Calculated properties

Q: What does r²SCAN+rVV10 give for PbHfAlNaO$_6$ (space group No. 146)?
A: The energy relative to the composition-weighted average of NaAlPb$_2$O$_6$ and NaAlHf$_2$O$_6$ in their R3 forms is 7.406 meV/atom.